Calculated properties

When substitutional vanadium on the Ge site in zinc-blende Ge0.5Si0.5 (ordered model, charge -1, 2 unpaired electrons, no free-carrier scattering, 1e20 defects/cm³) is calculated with HSE06 (partly with r2SCAN force constants) + T-matrix and Boltzmann transport (remark: the same calculation in r2SCAN missed its lab check on dopants that give free carriers; leaves out scattering by the defect's spin or reorientation; from a small supercell, whose images affect the defect strongly; the real, disordered material conducts heat much less well), the mean phonon-defect scattering rate (0.5 THz) is 0.034 ns⁻¹, the mean phonon-defect scattering rate (1 THz) is 0.59 ns⁻¹, the mean phonon-defect scattering rate (1.5 THz) is 3.5 ns⁻¹, the mean phonon-defect scattering rate (2 THz) is 17 ns⁻¹, the mean phonon-defect scattering rate (3 THz) is 110 ns⁻¹ and the mean phonon-defect scattering rate (4 THz) is 55 ns⁻¹. When the polar dissociation of an isolated GaHBr molecule to GaH⁺ and Br⁻ by electron impact is calculated with r2SCAN-D4//ωB97X-D3(BJ) (remark: not checked against measurements), the thermochemical threshold energy at 0 K is 7.67 eV. We ran optB88-vdW//rev-vdW-DF2 on the reaction [ScI3]2(g) → 2 ScI3(s) (remark: this method missed its lab check, putting depositions too far uphill) and found that its electronic reaction energy is -3.09 eV, its reaction free energy with each gas at 1 bar (200 °C) is -1.95 eV, its reaction free energy with each gas at 1 bar (300 °C) is -1.73 eV and its reaction free energy with each gas at 1 bar (400 °C) is -1.51 eV. We ran r²SCAN on an interstitial H2 molecule in amorphous In-Ga-Zn oxide (In:Ga:Zn = 1:4:1) (remark: a learned potential made the glass; not checked against measurements) and found that its standard deviation over sites beside voids of the lowest single-hop barrier (charge 0, H2 moves to another place) is 0.53 eV and its standard deviation over sites beside voids of the lowest single-hop barrier (charge 0, from H2 to one H on metal and a hydroxyl) is 0.29 eV. When an inhibitor layer of (3-aminopropyl)triethoxysilane (bound by APTES → SiC9H22NO3* + H*, opening a bond of the surface) on NH2/NH-terminated amorphous Si3N4 (4.3 NH2/nm², 4.3 NH/nm²) (1.16 nm² cell) is calculated with ωB97M-V//r2SCAN+rVV10 (remark: r2SCAN+rVV10 missed its lab check on layers' densities and losses; one patch of a glass that a learned potential made; sensitive to the site; the slab has a lower form; this layer may not form), the saturation coverage (until sites run out or further molecules gain over 0.5 eV less than the first) is 1.7 molecules per nm². When the reactant complex of the gas-phase insertion SiH(CH3)3 + SiH2 → CH3Si(CH3)2SiH3 (singlet) is calculated with r2SCAN-D4//ωB97X-D3(BJ) (remark: not checked against measurements), the enthalpy at 298 K relative to the separated reactants is -88.2 kJ/mol. When Mo(CO)6 adsorbed on a full inhibitor layer of benzotriazole (bound by benzotriazole → C6H5N3*; 2.0 per nm²), less one molecule per cell, on clean Mo(110) (1.54 nm² cell) is calculated with r2SCAN+rVV10 (remark: the adsorbed molecule has taken so much charge that it has all but reacted), the shortest distance from the molecule's C to the surface's Mo is 2.12 Å, the height of the precursor's Mo above the undisturbed layer's top heavy atom is 0.1 Å and the net Bader charge of the adsorbed molecule is -3.34 e. We ran r²SCAN on Sn_Co at the Σ11 (113)[1-10] symmetric tilt grain boundary in CaF2-type CoSi2 (substituting on the most open Co site, one solute atom per 0.94 nm²) (remark: not checked against measurements) and found that its segregation energy from a substitutional site in bulk CoSi2 (negative if bound) is -0.80 eV.